With transition-state theory on r2SCAN+rVV10, we obtain for the reaction Cl* + H* → HCl(g) (recombinative desorption) at the two atoms of one dimer (Ge-Cl and Ge-H) on Si₀.₅Ge₀.₅(001)-(2×1) with H background coverage around the reaction site, fully strained to Si (−2.0%) (surface supercell of 2.36 nm²) (remark: this method missed its lab check on barriers; one random arrangement of the alloy; the products lie above the transition state) a log10 k (k in s⁻¹) at 400 °C of -0.1, a log10 k (k in s⁻¹) at 600 °C of 2.9, a log10 k (k in s⁻¹) at 800 °C of 4.9 and a log10 k (k in s⁻¹) at 1000 °C of 6.2.